Computed values

When the reaction Si-O + CH3OH → Si-OCH3 + H-O of one molecule with one Si-O bond in H-free a-SiO_xC_y with 9 at.% C (cell composition Si42C10O64) (at one 1.63 Å bond picked as typical, with the attacked Si bonded to 4 O, and the leaving O to 2 Si at an angle of 134° to the bond) is calculated with r2SCAN+rVV10 (remark: not checked against measurements; the glass is a bond-switching model), the reactant complex energy with respect to the isolated molecule and the empty glass is -0.68 eV.